Calculated properties

We ran HSE06 with spin-orbit coupling on 2H-LiNbSe2 and found that its difference between the direct and fundamental band gaps (HSE06+SOC) is 0.55 eV and its HSE06 band gap reduction due to spin-orbit coupling is 0.01 eV.
We ran HSE06 with spin-orbit coupling on Pd2Se2S [#36] and found that its difference between the direct and fundamental band gaps (HSE06+SOC) is 0.16 eV and its HSE06 band gap reduction due to spin-orbit coupling is 0.00 eV.